Calculated properties

We ran rev-vdW-DF2 on the reaction MoO2I2* → MoOI2* + O* on Mo(321) precovered with 7.2 CH3 per nm² (1.11 nm² cell) (remark: this method missed its lab check on clean surfaces' barriers; the layer rearranges into a higher form than its reference, and a lower one may exist; the saddle has no imaginary mode on a rigid slab; the search may have missed a lower arrangement of the layer) and found that its forward activation barrier from the adsorbed reactant is 0.51 eV.
We ran RPBE//rev-vdW-DF2 on CH3CH(CH3)OH* → CH3C(CH3)OH* + H* on Ru(0001) precovered with 4.9 C2H5/nm² (lateral cell area: 1.02 nm²) (remark: the layer has a lower arrangement that the search missed; the search may have missed a lower arrangement of the layer; the reactant is unbound in this method, so this means little) and found that its forward activation barrier from the adsorbed reactant is 1.76 eV.
We ran rev-vdW-DF2 on the dissociation of RhO(hfac)* into RhO* and hfac* on Rh(100) (hfac: hexafluoroacetylacetonate) (remark: this method missed its lab check; an earlier saddle may be higher) and found that its forward activation barrier from the adsorbed reactant is 0.54 eV.
We ran rev-vdW-DF2 on the reaction IrCp(CO)2* → IrCp(CO)* + CO* on Ir(111) (remark: this method missed its lab check; an adsorbate's ring lies on the surface, and has nearly left its metal) and found that its forward activation barrier from the adsorbed reactant is 0.32 eV.
We ran rev-vdW-DF2 on surface decomposition of CO2* to CO* + O* on the Al termination of NiAl(100) (remark: this method missed its lab check) and found that its forward activation barrier from the adsorbed reactant is 0.65 eV and its Ea,app (from the gas-phase reactant) is -1.47 eV.
When CH3C(CH3)NCCH3* → CH3C(CH2)NCCH3* + H*, Al/Cu-terminated θ-CuAl2(101) is calculated with optB88-vdW//rev-vdW-DF2 (remark: the same calculation in rev-vdW-DF2 missed its lab check), the forward activation barrier from the adsorbed reactant is 0.93 eV.